Simulation summary

Compound; Symmetry; Theory; Result
monoclinic MoScEu₂O₆; P2₁/c; r2SCAN+U; magnetic moment 1.5 μB/atom
hexagonal Zn₆VTi; P6̄m2; DFT-r2SCAN; "plasma frequency 2.35 eV; rms Fermi velocity 2.49 ×10⁵ m/s; resistivity times mean free path 27.2 ×10⁻¹⁶ Ω m²; lowest plasma frequency 2.34 eV; highest plasma frequency 2.36 eV; resistivity times mean free path along best axis 21.2 ×10⁻¹⁶ Ω m²"
orthorhombic Sn₄PtLa₂; Amm2; DFT-r2SCAN; resistivity times mean free path along worst axis 38.0 ×10⁻¹⁶ Ω m²
monoclinic Re₂CoCsO₈; C2/m; r2SCAN+U; magnetic moment 0.2 μB/atom